First-principles data

Al2LaO6Y (I-42m), -0.5% axial strain in the [001] direction / RPBE / calculated lowest direct bandgap: 3.811 eV
GeSi3 (R3m), (0001) biaxial strain, ε = -0.75% / r²SCAN / calculated lowest direct bandgap: 1.579 eV
Ge3N8Zr3 (R3) / HSE06@PBE / calculated lowest direct bandgap: 3.477 eV
rutile TiO2 (P42/mnm), at 3 GPa / GW (G0W0@PBE) / calculated lowest direct bandgap: 3.188 eV; vs measured: TiO2 (rutile, P42/mnm) at ambient pressure: smallest direct gap = 3.2 eV